Simulation summary

When monoclinic Pb7SbS8 [Cm, #8] (closely spaced dopants) is calculated with PBEsol, the shortest Sb···Sb pair distance d_min is 4.229 Å.